BiSb₃Ti₄ (R3); PET-MAD-S 1.6 (machine-learned potential); vt (polycrystal): 2.514 km/s; Debye temperature from elastic wave velocities: 305.5 K
Hf₄N₂O₃ (C2/m); MACE-MPA-0 (machine-learned potential); vt (polycrystal): 2.195 km/s; Debye temperature from elastic wave velocities: 313.3 K
Hf3Nb3B4 (Amm2); PET-OMat-S (machine-learned potential); vt (polycrystal): 3.289 km/s; Debye temperature from elastic wave velocities: 454.9 K
Mn₃Nb₂Si (P6₃/mmc); r2SCAN meta-GGA; vt (polycrystal): 3.847 km/s; Debye temperature from elastic wave velocities: 532.0 K
AlGeP (P3m1); DFT (PBEsol); vt (polycrystal): 3.710 km/s; Debye temperature from elastic wave velocities: 441.9 K
ordered In₀.₅Al₀.₅Se (Pmn2₁); DFT (PBEsol); vt (polycrystal): 2.031 km/s; Debye temperature from elastic wave velocities: 232.9 K
Cs₃La₃S₅Te (Cm); PET-OMAD-S (machine-learned potential); vt (polycrystal): 1.774 km/s; Debye temperature from elastic wave velocities: 183.9 K
ordered Hf₀.₂₅Ti₀.₇₅In₀.₅Al₀.₅ (I4mm); r2SCAN meta-GGA; vt (polycrystal): 3.050 km/s; Debye temperature from elastic wave velocities: 384.2 K
Co₂CuPt₃ (P4/mmm); DFT (PBEsol); vt (polycrystal): 2.581 km/s; Debye temperature from elastic wave velocities: 364.7 K
CuBSSe (Cc); DFT (PBEsol); vt (polycrystal): 3.417 km/s; Debye temperature from elastic wave velocities: 458.6 K
SrCaRuH6 (F-43m); SevenNet-0 (machine-learned potential); vt (polycrystal): 2.412 km/s; Debye temperature from elastic wave velocities: 356.7 K
CaSiSr (P4/nmm); r2SCAN meta-GGA; vt (polycrystal): 2.752 km/s; Debye temperature from elastic wave velocities: 288.4 K
ordered NbRhAs₀.₇₅P₀.₂₅ (Pm); r2SCAN meta-GGA; vt (polycrystal): 2.839 km/s; Debye temperature from elastic wave velocities: 383.9 K
AlBi₃Cd₃Ga₂Te₃ (Cm); SevenNet-l3i5 (machine-learned potential); vt (polycrystal): 1.386 km/s; Debye temperature from elastic wave velocities: 141.9 K
CoRhNi6Cu6 (Pm); PET-OMat-S (machine-learned potential); vt (polycrystal): 2.815 km/s; Debye temperature from elastic wave velocities: 415.7 K
AsBi₃Li₄Mg₄ (P4̄3m); PET-OMAD-S (machine-learned potential); vt (polycrystal): 2.243 km/s; Debye temperature from elastic wave velocities: 256.3 K
ordered PbSn₂ZnSe₀.₅S₃.₅ (P1); PET-OMat-S (machine-learned potential); vt (polycrystal): 1.633 km/s; Debye temperature from elastic wave velocities: 180.8 K
Ta3Nb5Pb (Imm2); SevenNet-0 (machine-learned potential); vt (polycrystal): 1.227 km/s; Debye temperature from elastic wave velocities: 156.5 K
HfSi₃Zr₅ (Amm2); r2SCAN meta-GGA; vt (polycrystal): 3.451 km/s; Debye temperature from elastic wave velocities: 422.6 K
ordered Zn₀.₅Hg₀.₅Se (Cm); vdW-DF2; vt (polycrystal): 1.529 km/s; Debye temperature from elastic wave velocities: 165.0 K
Ca6CuPtAu (P312); PET-MAD-S 1.6 (machine-learned potential); vt (polycrystal): 1.735 km/s; Debye temperature from elastic wave velocities: 180.7 K
ordered InTe₀.₂₅S₀.₇₅ (Pm); r2SCAN meta-GGA; vt (polycrystal): 1.812 km/s; Debye temperature from elastic wave velocities: 197.8 K
Br₅ClKV₂ (Cm); SevenNet-0 (machine-learned potential); vt (polycrystal): 1.263 km/s; Debye temperature from elastic wave velocities: 133.3 K
Sc4HfZr3Ir4Co4 (P-43m); PET-OMat-S (machine-learned potential); vt (polycrystal): 2.462 km/s; Debye temperature from elastic wave velocities: 320.6 K